Simulation summary

According to r2SCAN+rVV10, (cyclopentadienyl)tris(dimethylamido)hafnium adsorbed on a full inhibitor layer of (dimethylamino)trimethylsilane (bound by SiMe3(NMe2) + H* → SiC3H9* + C2H7N; 2.8 per nm²) on amorphous SiO2 with 4.1 OH per nm² (1.45 nm² cell) (remark: not checked against measurements; one patch of a glass that a learned potential made; the slab has a lower form) has a non-dissociative adsorption energy (negative if bound) of -0.64 eV.
According to PBE0-D3(BJ) on r2SCAN+rVV10 geometries, the reaction Si-C + NH3 → Si-NH2 + H-C of one molecule with one Si-C bond in hydrogenated amorphous silicon carbide (SiC:H) with 42% H (modelled as Si40C44H60) (at one 1.91 Å bond picked for a low transition state and for a low product, with the attacked Si bonded to 1 H and 3 C, and the leaving C to 1 H and 3 Si at angles of 101°, 103° and 131° to the bond) (remark: not checked against measurements; the glass is a bond-switching model) has a reactant complex energy with respect to the isolated molecule and the empty glass of 0.01 eV.